Calculated properties

| Formula | System | Theory | Remark | Segregation energy from the film center, negative if favorable [eV per Nd] |
|---|---|---|---|---|
| a free-standing (100) film of 6 cation layers cut from polar orthorhombic (Pca21) Hf0.5Zr0.5O2 | polar axis c, Hf and Zr in alternate planes, 1×2 cell, bare, doped with 2 Nd for Hf and 1 O vacancy per 51 Å² cell, dopants in the outermost cation layer at the face with the lower vacuum level before doping | r2SCAN on r2SCAN+rVV10 geometries | the same calculation in r2SCAN+rVV10 missed its lab check; the doped film is only metastable; the doped film is only metastable with the dopants in the middle | -0.914 |